Computed values

| Compound | Space group | Method | Volume [Å^3/atom] |
|---|---|---|---|
| Y3PtLi2 | P-3m1 | SevenNet-0 (machine-learned potential) | 23.2 |
| ZrRuSb | P31m | GGA-PBEsol | 18.7 |
| KAuCdS2 | P2/c | r²SCAN | 26.2 |
| In2HfSe3 | P21/m | rev-vdW-DF2 | 27.3 |